Computed values

With DD-PBE0 + transition-state theory with r2SCAN prefactors, we obtain for interstitial hydrogen in low-density amorphous InGaZnO₄ (5.53 g/cm³) (realization no. 4 of the 168-atom cell) (remark: a learned potential made the glass; the activation energy is too high, to judge by measurements; corrected for the glass's own relaxation) a base-10 logarithm of the defect diffusivity in cm²/s at 100 °C, Fermi energy at the conduction band edge, with trapping at charge -1 of -23.3, a base-10 logarithm of the defect diffusivity in cm²/s at 200 °C, Fermi energy at the conduction band edge, with trapping at charge -1 of -18.7, a base-10 logarithm of the defect diffusivity in cm²/s at 300 °C, Fermi energy at the conduction band edge, with trapping at charge -1 of -15.6 and a base-10 logarithm of the defect diffusivity in cm²/s at 400 °C, Fermi energy at the conduction band edge, with trapping at charge -1 of -13.5.